transition-state theory on rev-vdW-DF2//r2SCAN+rVV10 (no better than guessing on published processes) gives the initial uptake of HfCl4 after the inhibitor (dimethylamino)trimethylsilane (100 Pa; a layer with a one-molecule gap in each cell wherever it stays) on Si0.5Ge0.5(100)-(2×1), with one H on each dimer atom versus amorphous SiO2 with 4.1 OH per nm² (precursor pressure of 10 Pa) (remark: this method missed its lab check on sticking probabilities; first steps on ideal surfaces, not a film's selectivity; one patch of a glass that a learned potential made; the limits are for a further step that takes 1 s or no time; the slab has a lower form; this approach missed its lab check on selectivity; uptake on SiO2 may be too high) a lower limit of log10 of the uptake rate on H-terminated SiGe over that on SiO2 (150 °C) of -12.1, a lower limit of log10 of the uptake rate on H-terminated SiGe over that on SiO2 (250 °C) of -9.5, a upper limit of log10 of the uptake rate on H-terminated SiGe over that on SiO2 (150 °C) of -9.6 and a upper limit of log10 of the uptake rate on H-terminated SiGe over that on SiO2 (250 °C) of -7.7.